Computed values

Calculations on Sn7C [P-43m] with DFT-r2SCAN yield a formation energy per atom of 0.41 eV/atom.
With DFT-HSE06, we obtain for Mo2CoRh5 [Amm2] (remark: doubtful: it includes the strain energy of another functional's geometry) a formation energy per atom of -0.28 eV/atom.
Calculations on HfTa3WC5 [I4mm] with PET-OMat-S (machine-learned potential) yield a formation energy per atom of -0.53 eV/atom.
With DFT-HSE06, we obtain for V3W3Cr2 [Immm] (remark: doubtful: it includes the strain energy of another functional's geometry) a formation energy per atom of 0.18 eV/atom.
Calculations on MgZnSi2P4 [I-4] with DFT-PBEsol yield a formation energy per atom of -0.35 eV/atom.
Calculations on CoNi [R-3m] with r2SCAN+rVV10 (remark: doubtful: it includes the strain energy of another functional's geometry) yield a formation energy per atom of 0.00 eV/atom.
With DFT-r2SCAN, we obtain for BaSr3SnS5 [Cm] a formation energy per atom of -2.02 eV/atom.
With DFT-HSE06, we obtain for Sr2Cu4Ga3Sn [P-4m2] a formation energy per atom of -0.30 eV/atom.
Calculations on IrRh4 [I4/m] with DFT-r2SCAN yield a formation energy per atom of -0.01 eV/atom.
Calculations on Co4Pd3Mn2 [C2/m] with DFT-HSE06 (remark: doubtful: it includes the strain energy of another functional's geometry) yield a formation energy per atom of -0.21 eV/atom.
With DFT-r2SCAN, we obtain for CrGaSe3 [Cmc21] (remark: doubtful: it includes the strain energy of another functional's geometry) a formation energy per atom of -0.77 eV/atom.
With DFT-HSE06, we obtain for GeSbTe3 [P21/m] (remark: doubtful: it includes the strain energy of another functional's geometry) a formation energy per atom of -0.05 eV/atom.
With DFT-PBEsol, we obtain for a free-standing 2D crystal of InTaOBr4 [C2] (1 layer) (remark: doubtful: it includes the strain energy of another functional's geometry) a formation energy per atom of -1.42 eV/atom.
Calculations on Ca2AgPdZn [C2/c] with r2SCAN+SOC (remark: doubtful: it includes the strain energy of another functional's geometry) yield a formation energy per atom of -0.49 eV/atom.
With DFT-PBEsol, we obtain for Hf10ZrTiSn4Ge2 [Imm2] a formation energy per atom of -0.54 eV/atom.
Calculations on Y2Au2Sn [P42/mnm] with PET-MAD-S 1.6 (machine-learned potential) yield a formation energy per atom of -0.93 eV/atom.
With DFT-r2SCAN, we obtain for Ga4Al2P3As3 [P-4m2] a formation energy per atom of -0.55 eV/atom.
Calculations on tetragonal Heusler MnRh2Sb with DFT-r2SCAN yield a formation energy per atom of -0.51 eV/atom.
With PET-OMAD-S (machine-learned potential), we obtain for PtCu5 [P2/m] a formation energy per atom of -0.07 eV/atom.
With DFT (LDA), we obtain for Mo2SSe3 [Pm] (remark: doubtful: it includes the strain energy of another functional's geometry) a formation energy per atom of -0.67 eV/atom.
With DFT-HSE06, we obtain for Sr2PdZn [R3m] (remark: doubtful: it includes the strain energy of another functional's geometry) a formation energy per atom of -0.50 eV/atom.
With r2SCAN+SOC, we obtain for BaCaGe [Pnma] (remark: doubtful: it includes the strain energy of another functional's geometry) a formation energy per atom of -0.72 eV/atom.
With DFT-r2SCAN, we obtain for ScPd7As2 [I4/mmm] a formation energy per atom of -0.62 eV/atom.
Calculations on MnSn2 [I4/mcm] with DFT-PBEsol yield a formation energy per atom of -0.05 eV/atom. In the lab, it shows a formation enthalpy of -27.4 kJ/mol (tetragonal, 298 K).
Calculations on Au3Sb2 [Ibam] with PET-OMAD-S (machine-learned potential) yield a formation energy per atom of 0.01 eV/atom.
Calculations on SrLaAuSTe2 [Cmcm] with DFT-HSE06 yield a formation energy per atom of -1.54 eV/atom.
With BLYP, we obtain for HfZrN [P3m1] (remark: doubtful: it includes the strain energy of another functional's geometry) a formation energy per atom of -1.16 eV/atom.
Calculations on D022 WNi3 with optB86b-vdW (remark: doubtful: it includes the strain energy of another functional's geometry) yield a formation energy per atom of -0.09 eV/atom.
With PET-OMAD-S+D3(BJ) (machine-learned potential), we obtain for YScN2 [I41/amd] a formation energy per atom of -2.06 eV/atom.
With DFT-r2SCAN, we obtain for TiIrP [P-62m] a formation energy per atom of -1.08 eV/atom.
With DFT-HSE06, we obtain for Ga6Al2P4Sb3As [Cm] a formation energy per atom of -0.39 eV/atom.
With DFT-PBEsol, we obtain for Pd6Au5In [Immm] a formation energy per atom of -0.22 eV/atom.